First-principles data

Experimentally, SiO2 (amorphous) has an electron affinity of 0.9 eV (298 K). We ran PBEsol on the (001) surface of alpha-cristobalite SiO2 in P43212 (15.5 Å film) and found that its electron affinity (EA) is 3.99 eV.

When the (100) surface of CaCdF4 in Pmmn (7.8 Å film) is calculated with PBEsol+D3, the electron affinity (EA) is 2.95 eV.

When the (11-20) surface plane of S1 Se1 Te1 Zn3 in No. 156 (t$_{film}$ = 4.1 Å) is calculated with PBEsol, the electron affinity (EA) is 3.30 eV.

When the (110) surface of zinc-blende AlP in F-43m (15.5 Å film) is calculated with r2SCAN, the electron affinity (EA) is 4.38 eV.

When the (11-20) surface of Zn5Se4Te in R3m (6.0 Å film) is calculated with PBEsol, the electron affinity (EA) is 3.68 eV.

When a (110) thin film of Al1 As1 (≈14 Å thick, As → Sb substitution at the outermost As sites) is calculated with r2SCAN, the electron affinity (EA) is 4.35 eV.

When the (11-20) surface plane of As1 Bi1 Ga1 In1 in No. 160 (t$_{film}$ = 6.7 Å) is calculated with PBE, the electron affinity (EA) is 4.26 eV.

When the (010) surface plane of orthorhombic ZnAs (t$_{film}$ = 11.0 Å) is calculated with PBEsol+U, the electron affinity (EA) is 4.04 eV.